At the PET-OMAD-S (machine-learned potential) level, IrRh4Cu2 [Imm2] shows a shear modulus (Hill average) of 118.6 GPa, a Young's modulus (Hill average) of 308.8 GPa, a highest zone-centre vibration of the computed cell of 236.2 cm⁻¹, a Poisson's ratio (Hill average) of 0.302, a longitudinal speed of sound in a polycrystal of 5.608 km/s and a transverse speed of sound in a polycrystal of 2.988 km/s. According to rVV10, a two-dimensional crystal of germanium diiodide [P6$_3$mc] (N = 4 layers) has a cleavage energy of 0.3 J/m². According to HSE12s, B substituting for C in Hf3CP [Cmcm] (1 in 6) has a density of states within about 0.4 eV of the Fermi level of 0.324 states/eV per atom. According to HSEsol, the (10-11) surface of Co2Cu2Al [R-3m] (8.8 Å film) (remark: doubtful: it includes the strain energy of another functional's geometry) has a surface energy of -0.3 J/m². According to optB88-vdW, a Pd-for-Zn substitution (Pd$_{\mathrm{Zn}}$) in chalcopyrite ZGP (1/8 substitution) (remark: doubtful: it includes the strain energy of another functional's geometry) has a substitution energy of 1.0 eV. According to HSE06, Cd$_3$Zn$_4$O$_7$ [Cm] has a theoretical widest gap near the Fermi level of 1.232 eV and a theoretical gap between filled and empty levels of 1.232 eV. According to HISS, the (110) surface of BeGeSb2 [I-42d] (4.1 Å film) has an ionization potential of 5.5 eV. According to r2SCAN+rVV10, SrCaNb$_2$O$_6$ [I$\bar{4}$2m] has a volume of 13 Å³ per atom. At the r²SCAN level, the (100) TaNb$_5$W$_2$ surface [I4/mmm] (t$_{film}$ = 6.9 Å) shows a mean distance to the nearest neighbour of 2.759 Å, a distance between the film's outermost nuclei of 4.583 Å and a shortest distance between two atoms of 2.696 Å. According to r2SCAN+SOC, In$_2$Ga$_3$AlSb$_6$ [P$\bar{4}$m2] has a theoretical gap between filled and empty levels of 0.085 eV. At the HSE06 level, neutral N at an interstitial site (N$_{\mathrm{i}}$) in Sr$_2$Mg$_2$SiGe [P4mm] (relative to the pure elements, supercell of 24 atoms) (remark: doubtful: it includes the strain energy of another functional's geometry) shows a defect formation energy of 0.1 eV. At the AM05 level, Ga substituting for Ni (4-fold site) in Ni2Mo3O8 [P63mc] (1 in 4) shows a net spin moment of the cell of 5 μB and a largest spin moment on one atom of 1.435 μB. According to LDA, a two-dimensional crystal of MnSbTe [P3m1] (N = 3 layers) (remark: doubtful) has a work function of 5.0 eV. At the HSE06 level, a two-dimensional crystal of SbBO$_3$ shows an electron affinity of 1.7 eV. At the PBEsol level, a P-for-Se substitution (P$_{\mathrm{Se}}$) in Y$_8$CuTe$_4$Se$_3$ [R$\bar{3}$m] (1/6 substitution) shows a density of states within about 0.4 eV of the Fermi level of 0.491 states/eV per atom. According to SevenNet-l3i5 (machine-learned potential), a Mn-for-Cu substitution (Mn$_{\mathrm{Cu}}$) (site 1 of 2) in AgCu$_6$In [P$\bar{6}$m2] (1/18 substitution) has a substitution energy of 0.5 eV.